Computed values

Formula & Space group & System & Functional & Formation energy per atom [eV atom⁻¹] & lab value \\
\hline
trigonal Sb₆As₈Te₂₁ & P31c & non-spin-polarized & r²SCAN+rVV10 & -0.03 & - \\
orthorhombic K₂AlBrCl₄ & Pbcm & - & r²SCAN+rVV10 & -2.01 & - \\
monoclinic Zr₅Mo₁₁TcSbO₄₈ & Cm & - & r²SCAN+rVV10 & -2.38 & - \\
monoclinic Ge₇Si₈TeS₃₂ & P2 & - & r²SCANh & -0.53 & - \\
Ru4Ge3Si & R3 & - & DFT-HSE06 & -0.55 & - \\
tetragonal Ir₂Ga₂Ge & P4̄c2 & - & DFT-r2SCAN & -0.43 & - \\
triclinic V₂W₁₀O₃₃ & P1̄ & - & DFT-HSE06 & -2.15 & - \\
Cu2HgSiSeS3 & Cm & - & DFT-r2SCAN & -0.46 & - \\
triclinic FeAs₃ & P1̄ & - & DFT-r2SCAN & -0.05 & - \\
hexagonal niobium & P6/mmm & - & DFT-r2SCAN & 0.17 & - \\
CuNbF8 & P2/c & - & r²SCAN+rVV10 & -2.67 & - \\
trigonal CaCdIn(OH)S₃ & P3m1 & - & HSE06+D3 & -1.31 & - \\
monoclinic CaY₂HfSe₆ & C2/m & non-spin-polarized & r²SCAN+rVV10 & -2.01 & - \\
tetragonal MgZnBe₂Te₄ & I4̄ & - & DFT-r2SCAN & -0.61 & - \\
monoclinic AgCuMgSiTe₃Se & Pc & - & r²SCAN+rVV10 & -0.38 & - \\
GeSi4As & R-3m & - & r²SCAN+D4 & 0.02 & - \\
trigonal TlVTeO₆ & P3̄1c & - & DFT-r2SCAN & -1.55 & - \\
orthorhombic BaSrTcO₅ & Pnma & - & DFT-r2SCAN & -2.46 & - \\
orthorhombic Sc₂HfO₅ & Cmcm & - & DFT-r2SCAN & -3.84 & - \\
monoclinic CdIn₂O₂Br₄ & P2₁/c & - & r²SCAN+rVV10 & -1.35 & - \\
orthorhombic RuReSiO₈ & C222₁ & - & r²SCAN+rVV10 & -1.77 & - \\
NiSO4 & Cmcm & - & r²SCAN+U & -1.52 & formation enthalpy = -213.6 kcal/mol (298 K, dissociation pressure) \\
V2O5 & P4/nmm & - & r²SCAN+U & -2.29 & V2O5 (Pmmn): formation enthalpy = -373 kcal/mol (298 K) \\
triclinic Bi₃SnTa₃WO₁₆ & P1̄ & - & DFT-r2SCAN & -2.33 & - \\